DFT results

compound, space group, system, theory, remark, result
carbon, Fd-3m, "Li_C defect, charge 0, spin 3/2, about C3v symmetry, nucleus: C with 4 C at 1.53 to 1.55 Å, 4.52 Å from the atom with the most spin, mean of 6 alike", HSE06, -, isotropic ¹³C hyperfine coupling constant 8.81 MHz; ¹³C anisotropic hyperfine parameter b (A∥ = a + 2b) 1.72 MHz; Voronoi spin population of the atom 0.036 electrons; s-orbital spin population in the atom's PAW sphere 0.004 electrons; p-projected spin magnetization within the atom's PAW sphere 0.024 electrons
4H-carborundum, P63mc, "Cl on the C site adjacent to vanadium on the Si site, 4H polytype, charge +3, spin 1/2, on the quasi-cubic site of C and the quasi-cubic site of Si, about Cs symmetry, nucleus: C with 4 Si at 1.94 to 2.01 Å and 1 V at 2.22 Å, 2.22 Å from the atom with the most spin", r²SCAN on HSE06 geometries, in a test radical the isotropic part was over 25% off the all-electron value, isotropic ¹³C hyperfine coupling constant -1.18 MHz; ¹³C anisotropic hyperfine parameter b (A∥ = a + 2b) 2.63 MHz